DFT results

Calculations on Cl/W(110) with 3.5 Cl atoms nm⁻² adsorbed on the originally clean surface (0.85 nm^2 surface supercell) with r²SCAN+rVV10 yield a number of broken back bonds in the cell of 0.0.
With r²SCAN+rVV10, we obtain for Cl/Pt(111) with 5.0 Cl atoms nm⁻² adsorbed on the originally clean surface (0.80 nm^2 surface supercell) (remark: r2SCAN+rVV10's magnetism here may be an artefact) a number of broken back bonds in the cell of 0.0.
With r²SCAN+rVV10, we obtain for the hydroxylated (0001) surface of α-Al2O3 (15.3 bridging OH per nm²) after OH-to-F exchange of 15.3 per nm² (1.37 nm^2 surface supercell) a number of broken back bonds in the cell of 0.0.
With r²SCAN+rVV10, we obtain for initially bare NiAl(110), after adsorbing 17.3 S per nm² (0.92 nm² cell) (remark: a rebuilt layer, which a real surface needn't reach; r2SCAN+rVV10's magnetism here may be an artefact) a number of broken back bonds in the cell of 45.
With r²SCAN+rVV10, we obtain for S/Mo(100) with 5.1 S atoms nm⁻² adsorbed on the originally clean surface (0.79 nm^2 surface supercell) (remark: r2SCAN+rVV10's magnetism here may be an artefact) a number of broken back bonds in the cell of 0.0.
With r²SCAN+rVV10, we obtain for Cl-adsorbed InP(110) (θ = 5.4 Cl/nm², initially adsorbate-free surface) (1.47 nm^2 surface supercell) (remark: a rebuilt layer, which a real surface needn't reach) a number of broken back bonds in the cell of 6.
Calculations on H-terminated Si(100)-(2×1), one H per dimer atom, with 0.8 HCl per nm² adsorbed (1.18 nm^2 surface supercell) with r²SCAN+rVV10 (remark: a rebuilt layer, which a real surface needn't reach) yield a number of broken back bonds in the cell of 1.
With r²SCAN+rVV10, we obtain for β-Si3N4(0001) with 6.0 F and 6.0 NH per nm², after adsorbing 0.7 HF per nm² (1.50 nm² cell) a number of broken back bonds in the cell of 0.0.
With r²SCAN+rVV10, we obtain for initially bare rutile TiO2(110), after adsorbing 1.7 HBr per nm² (1.15 nm² cell) (remark: sensitive to the slab's thickness) a number of broken back bonds in the cell of 0.0.
With r²SCAN+rVV10, we obtain for cubic-phase TaN (100) surface, bare before adsorption, with 20.8 × 10¹⁴ F atoms/cm² adsorbed (0.77 nm^2 surface supercell) (remark: a rebuilt layer, which a real surface needn't reach; r2SCAN+rVV10's magnetism here may be an artefact; the slab may be too thin; the starting surface has a lower form) a number of broken back bonds in the cell of 20.
Calculations on hydroxylated bixbyite In2O3(111) with a bridging OH coverage of 3.4 per nm², in which 1.1 OH per nm² have been replaced by Br (1.78 nm^2 surface supercell) with r²SCAN+rVV10 yield a number of broken back bonds in the cell of 0.0.
With r²SCAN+rVV10, we obtain for H/Al(110) with 17.8 H atoms nm⁻² adsorbed on the originally clean surface (0.90 nm^2 surface supercell) (remark: a rebuilt layer, which a real surface needn't reach) a number of broken back bonds in the cell of 27.